DFT results

[hybrid DFT (HSE06)] BaSrGe3 (Cmcm), (001) surface, 4.2 Å film (remark: doubtful: it includes the strain energy of another functional's geometry): γ_surf = 0.6 J/m2